r2SCAN+rVV10 run on CdNa₂Se₂ (P2₁/c, monoclinic) finished: calculated least direct gap = 1.78 eV
DFT-HSE06 run on FeOF (Pmmn) finished: calculated least direct gap = 3.62 eV
DFT-HSE06 run on NaCu2VSe4 (P1) finished: calculated least direct gap = 1.60 eV
DFT-HSE06 run on Ba₂BiLaO₆ (Fm3̄m, cubic) finished: calculated least direct gap = 4.06 eV [measured: Ba2BiLaO6 (monoclinic double perovskite, C2/m): optical gap 1.77 eV (powder, diffuse reflectance)]
DFT-HSE06 run on HoNbO₆Sr₂ (I4/m, tetragonal) (remark: 4f levels left out) finished: calculated least direct gap = 5.00 eV
r2SCANh run on Bi₂BrO₄Tl (Amm2, orthorhombic) finished: calculated least direct gap = 3.32 eV, density = 8.70 g/cm³, energy above competing phases = 35 meV/atom
r2SCANh run on Li2BeGeO4 (Pc) finished: calculated least direct gap = 6.46 eV, density = 3.58 g/cm³, energy above competing phases = -26 meV/atom
r2SCAN0 run on ClLiO₄ (Pnma, orthorhombic) finished: calculated least direct gap = 9.97 eV, density = 2.54 g/cm³, energy above competing phases = 96 meV/atom [measured: density 2.428 g/cm³ (orthorhombic)]